NbVIr₂ [P4/mmm] by DFT-r2SCAN → mean Bader charge (Nb) 1.18 e, mean Bader charge (V) 1.26 e, mean Bader charge (Ir) -1.22 e
Ti₆GaSb [Amm2] by DFT-r2SCAN → electrons per atom (filled shells, Ti 3d) 3.0, band centre from the Fermi level (filled shells, Ti 3d) -1.17 eV, electrons per atom (filled shells, Ga 4s) 1.2, band centre from the Fermi level (filled shells, Ga 4s) -6.77 eV, electrons per atom (filled shells, Ga 4p) 2.8, band centre from the Fermi level (filled shells, Ga 4p) -2.31 eV
GaCl₂F [Pnna] by r2SCAN+rVV10 shifted to the HSE06 gap → refractive index at long wavelengths 1.61, electronic permittivity 2.60, refractive index at 589 nm 1.63, birefringence at long wavelengths 0.081, birefringence at 589 nm 0.087, Abbe number 46
PbThCl₆ [R3̄] by r2SCAN+rVV10 → formation energy -2.09 eV/atom
LaAgZn₃ [P6₃/mmc] by DFT-r2SCAN → field gradient Vzz (Zn) -3.29 ×10²¹ V/m², field gradient's asymmetry (Zn) 0.22, quadrupole coupling size (Zn) 9.71 MHz, highest NQR line (Zn) 2.89 MHz
K3InBi2 [Ibam] by r2SCAN+rVV10 → electron density of states mass 0.097 m_e, effective density of conduction states at 300 K 7.6e+17 per cm³, distance to the next conduction band 0.82 eV, hole mass 2.6 m_e, hole density of states mass 6.5 m_e, effective density of valence states at 300 K 4.2e+20 per cm³
EuYb2SbBr3 [P4/mmm] by r2SCAN+U → mean spins with what they induce (Eu) 6.98 μB
Mg₅Pd₄Au [P4/mmm] by DFT-r2SCAN → reflectance (450 nm) 62 %, reflectance (550 nm) 64 %, reflectance (633 nm) 75 %, reflectance (650 nm) 78 %
CsNaBi [P1̄] by r2SCAN+rVV10 → energy above hull 50 meV/atom, cohesive energy 1.96 eV/atom, density 4.78 g/cm³, formation energy with spin-orbit coupling -0.477 eV/atom
Sc2Zr3Fe2 [C2/m] by DFT-r2SCAN → resistivity times mean free path along worst axis 60.1 ×10⁻¹⁶ Ω m²
PrIrIn5 [P4/mmm] by DFT-r2SCAN → plasma frequency 4.78 eV, rms Fermi velocity 8.71 ×10⁵ m/s, resistivity times mean free path 19.3 ×10⁻¹⁶ Ω m², lowest plasma frequency 4.11 eV, highest plasma frequency 5.08 eV, resistivity times mean free path along best axis 17.1 ×10⁻¹⁶ Ω m²
Ba₂LaInSe₅ [Cmc2₁] by r2SCAN+rVV10 → elastic constant (C11) 85.7 GPa, elastic constant (C12) 25.0 GPa, elastic constant (C13) 31.7 GPa, elastic constant (C22) 47.6 GPa, elastic constant (C23) 27.3 GPa, elastic constant (C33) 53.8 GPa
AlB2-type manganese diboride by DFT-r2SCAN → formation energy -0.34 eV/atom; vs measured: formation enthalpy -94.14 kJ/mol (298 K)
Mg₄MnTe₄Se [I4̄] by r2SCAN+rVV10 → hole mass (in the ab plane) 3.7 m_e, hole mass (along c) 1.9 m_e
Ta₃C₂ [R3̄m] by DFT-r2SCAN → interband ε2 (3 eV) 15, interband ε2 (5 eV) 11
Ti₃SBr₇ [P3m1] by r2SCAN+U+rVV10 → other spins edge below the valence band top 1.12 eV, other spins edge above the conduction band bottom 0.72 eV